diffusion Monte Carlo on cohesion (with LDA's fixed nodes) gives N<sub>7</sub>ScSi<sub>4</sub>Sr (P6<sub>3</sub>mc, hexagonal) an atomisation energy per atom calculated with diffusion QMC of 5.986 eV atom⁻¹.
the RPA on formation and cohesion (on r²SCAN's orbitals) gives Nb2Fe3Co (P63/mmc) (remark: from ferromagnetic hcp Co) an ACFDT-RPA formation energy of -0.118 eV atom⁻¹.